Calculations on cubic Ba2BiTaO6 in No. 225 (under uniaxial strain of -1% in the [001] direction) with PBE yield a volume of 16.2 Å³/atom.
With MACE-MPA-0 (machine-learned potential), we obtain for Pb2HfSnO6 in No. 123 a volume of 14.1 Å³/atom.